DFT results

Calculations on the gas-phase dissociative ionization e⁻ + Hacnac → CH3NHC(CH2)CHC(O)CH3⁺ (rearranged) + H + 2 e⁻ (parent molecule: 4-methylamino-3-penten-2-one) with ωB97M-V//ωB97X-D3(BJ) yield a thermochemical threshold at 0 K of 10.73 eV.

With ωB97M-V//ωB97X-D3(BJ), we obtain for the gas-phase ion-pair formation e⁻ + AlCl(OSiMe3) → AlCl⁻ + OSiMe3⁺ (rearranged) + e⁻ (remark: not checked against measurements) a thermochemical threshold at 0 K of 9.41 eV.

With B2GP-PLYP-D3(BJ)//ωB97X-D3(BJ), we obtain for the gas-phase ion-pair formation e⁻ + TiCl(NH2)3 → Ti(NH2)3⁺ + Cl⁻ + e⁻ (remark: not checked against measurements) a thermochemical threshold at 0 K of 7.38 eV.

Calculations on the gas-phase dissociative electron attachment e⁻ + NbO(NH2)2 → Nb(NH2)2⁻ + O with PBE0-D3(BJ)//ωB97X-D3(BJ) (remark: not checked against measurements) yield a thermochemical threshold at 0 K of 7.32 eV.

With PBE0-D3(BJ)//ωB97X-D3(BJ), we obtain for the gas-phase dissociative electron attachment e⁻ + Rh(O2CH) → Rh⁻ + O2CH (remark: not checked against measurements; an atom's spin-orbit lowering may be too small) a thermochemical threshold at 0 K of 2.60 eV.

Calculations on the H⁻ + MoHF2⁺ ion-pair channel of gas-phase MoH2F2 under electron impact with PBE0-D3(BJ)//ωB97X-D3(BJ) (remark: not checked against measurements; a ground state's spin is unsure) yield a thermochemical threshold at 0 K of 10.95 eV.

With B2GP-PLYP-D3(BJ)//ωB97X-D3(BJ), we obtain for the gas-phase dissociative electron attachment e⁻ + SnCl2(NMe2)2 → SnCl(NMe2)2 + Cl⁻ (remark: not checked against measurements) a thermochemical threshold at 0 K of 0.10 eV.

With ωB97M-V//ωB97X-D3(BJ), we obtain for dissociative electron ionisation of an isolated SbCl2 molecule into SbCl⁺, atomic chlorine and 2 outgoing electrons (remark: not checked against measurements) a thermochemical threshold at 0 K of 11.58 eV.

With r2SCAN-D4//ωB97X-D3(BJ), we obtain for the gas-phase dissociative electron attachment e⁻ + Cu(NEtMe) → Cu + NEtMe⁻ (remark: not checked against measurements) a thermochemical threshold at 0 K of 1.44 eV.

Calculations on the gas-phase dissociative ionization e⁻ + AlMe2(NiPr2) → AlMe(NiPr2)⁺ + CH3 + 2 e⁻ with B2GP-PLYP-D3(BJ)//ωB97X-D3(BJ) (remark: not checked against measurements) yield a thermochemical threshold at 0 K of 8.97 eV.

With PBE0-D3(BJ)//ωB97X-D3(BJ), we obtain for the CF3⁺ + VCl3 + 2e⁻ fragmentation channel of gas-phase V(CF3)Cl3 under electron impact (remark: not checked against measurements) a thermochemical threshold at 0 K of 10.55 eV.

With CCSD(T)//ωB97X-D3(BJ), we obtain for the gas-phase DEA channel RuF3(OH) + e⁻ → RuF3⁻ + OH (remark: not checked against measurements; a ground state's spin is unsure) a thermochemical threshold at 0 K of -0.32 eV.

With ωB97M-V//ωB97X-D3(BJ), we obtain for the gas-phase ion-pair formation e⁻ + SiHMeCl → SiHMe⁺ + Cl⁻ + e⁻ (remark: not checked against measurements) a thermochemical threshold at 0 K of 8.38 eV.

Calculations on the F⁻ + HCHO⁺ ion-pair channel of gas-phase CH2FO under electron impact (parent molecule: fluoromethoxy radical) with r2SCAN-D4//ωB97X-D3(BJ) (remark: not checked against measurements) yield a thermochemical threshold at 0 K of 9.45 eV.

With CCSD(T)//ωB97X-D3(BJ), we obtain for the H⁻ + NCl2⁺ ion-pair channel of gas-phase NHCl2 under electron impact (remark: not checked against measurements) a thermochemical threshold at 0 K of 12.65 eV.

Calculations on the gas-phase dissociative electron attachment e⁻ + SiMe(NHMe) → Si(NHMe) + CH3⁻ with B2GP-PLYP-D3(BJ)//ωB97X-D3(BJ) (remark: not checked against measurements) yield a thermochemical threshold at 0 K of 3.08 eV.

Calculations on the gas-phase dissociative ionization e⁻ + 4-MeC6H4NH2 → C7H8N⁺ (SMILES Cc1ccc([NH])cc1) + H + 2 e⁻ (parent molecule: 4-methylaniline) with PBE0-D3(BJ)//ωB97X-D3(BJ) yield a thermochemical threshold at 0 K of 11.38 eV.

With B2GP-PLYP-D3(BJ)//ωB97X-D3(BJ), we obtain for the gas-phase dissociative electron attachment e⁻ + AlMe2(SiCl3) → AlMe(SiCl3) + CH3⁻ (remark: not checked against measurements) a thermochemical threshold at 0 K of 3.43 eV.

Calculations on the gas-phase DEA channel NiI(NH2) + e⁻ → NiI⁻ + NH2 with B2GP-PLYP-D3(BJ)//ωB97X-D3(BJ) (remark: not checked against measurements; a ground state's spin is unsure; an electronic state is unsure) yield a thermochemical threshold at 0 K of 1.83 eV.

With ωB97M-V//ωB97X-D3(BJ), we obtain for the gas-phase dissociative ionization e⁻ + MoBr2(CO)2 → MoBr(CO)2⁺ + Br + 2 e⁻ (remark: not checked against measurements; a ground state's spin is unsure) a thermochemical threshold at 0 K of 11.08 eV.

With r2SCAN-D4//ωB97X-D3(BJ), we obtain for the gas-phase dissociative ionization e⁻ + SiH2(NHMe2) → SiH(NHMe2)⁺ + H + 2 e⁻ (remark: not checked against measurements) a thermochemical threshold at 0 K of 9.46 eV.

With B2GP-PLYP-D3(BJ)//ωB97X-D3(BJ), we obtain for the gas-phase ion-pair formation e⁻ + PbH3 → PbH2⁺ (as loosely held pieces) + H⁻ + e⁻ (remark: not checked against measurements) a thermochemical threshold at 0 K of 7.28 eV.

With r2SCAN-D4//ωB97X-D3(BJ), we obtain for the gas-phase dissociative electron attachment e⁻ + GeCl2(thf) → GeCl(thf) + Cl⁻ (thf: tetrahydrofuran) (remark: not checked against measurements) a thermochemical threshold at 0 K of 0.60 eV.

With ωB97M-V//ωB97X-D3(BJ), we obtain for the gas-phase dissociative ionization e⁻ + TaOI → TaO + I⁺ + 2 e⁻ (remark: not checked against measurements; includes a large, rough spin-orbit shift; a ground state's spin is unsure) a thermochemical threshold at 0 K of 13.06 eV.

With PBE0-D3(BJ)//ωB97X-D3(BJ), we obtain for the gas-phase dissociative electron attachment e⁻ + Mo(OEt) → Mo + OEt⁻ (remark: not checked against measurements) a thermochemical threshold at 0 K of 1.40 eV.

Calculations on the dipolar dissociation (DD) channel e⁻ + ZrCl(OH)3 → [OH]⁻ + [ZrCl(OH)2]⁺ + e⁻ (gas phase) with r2SCAN-D4//ωB97X-D3(BJ) (remark: not checked against measurements) yield a thermochemical threshold at 0 K of 10.49 eV.

With PBE0-D3(BJ)//ωB97X-D3(BJ), we obtain for the gas-phase dissociative electron attachment e⁻ + BBr2(SH) → BBr2⁻ + SH (remark: not checked against measurements) a thermochemical threshold at 0 K of 2.95 eV.

Calculations on dissociative electron ionisation of an isolated SnH2F2 molecule into SnH2F⁺, atomic fluorine and 2 outgoing electrons with CCSD(T)//ωB97X-D3(BJ) (remark: not checked against measurements) yield a thermochemical threshold at 0 K of 13.17 eV.

Calculations on the gas-phase dissociative electron attachment e⁻ + AlBr3(CO) → AlBr3⁻ + CO with PBE0-D3(BJ)//ωB97X-D3(BJ) (remark: not checked against measurements) yield a thermochemical threshold at 0 K of -1.09 eV.

Calculations on the ion-pair process e⁻ + FeH(CO)2 → [FeH(CO)]⁻ + [CO]⁺ + e⁻ (gas phase) with B2GP-PLYP-D3(BJ)//ωB97X-D3(BJ) (remark: not checked against measurements; a ground state's spin is unsure; spin-contaminated) yield a thermochemical threshold at 0 K of 14.16 eV.

Calculations on the gas-phase dissociative electron attachment e⁻ + BMe2(OCH2CF3) → BMe2 + OCH2CF3⁻ with PBE0-D3(BJ)//ωB97X-D3(BJ) (remark: not checked against measurements) yield a thermochemical threshold at 0 K of 3.33 eV.

Calculations on the NH2⁺ + SiF2 + 2e⁻ fragmentation channel of gas-phase SiF2(NH2) under electron impact with B2GP-PLYP-D3(BJ)//ωB97X-D3(BJ) (remark: not checked against measurements) yield a thermochemical threshold at 0 K of 13.66 eV.